Calculated properties

We ran HSE06 on CH3Br (Cmc2_1) and found that its calculated energy band gap is 5.95 eV.
When Na13Ni7O20 (P2/m) is calculated with r2SCAN+U, the ρ_calc is 4.29 g cm⁻³ and the signed distance to the hull of all other phases (positive above) is 33 meV/atom.
When Y3GaI3 (P-31m) is calculated with PBE, the magnetization M is 0.00 μ_B/atom.
When CsTc3Te3 (P6_3/m) is calculated with r2SCAN+rVV10, the signed distance to the hull of all other phases (positive above) is 24 meV/atom and the DOS at the Fermi level is 0.30 per eV per atom.